First-principles data

Y8CrV7O32 [I-4, tetragonal] / B3LYP / D_calc: 4.68 g cm⁻³ / ΔE vs. competing phases: 55 meV/atom
Be31FeO32 [Fmm2, orthorhombic] / r2SCAN0 / D_calc: 3.08 g cm⁻³ / ΔE vs. competing phases: 39 meV/atom
ScZr5N4 [C2/m, monoclinic] / DFT-r2SCAN / D_calc: 6.38 g cm⁻³ / ΔE vs. competing phases: 66 meV/atom / E_coh per atom: 6.77 eV per atom / N(EF): 0.39 per eV per atom
Mg6MnO8 [Fm-3m] / DFT-r2SCAN / D_calc: 3.73 g cm⁻³ / ΔE vs. competing phases: -13 meV/atom / E_coh per atom: 5.24 eV per atom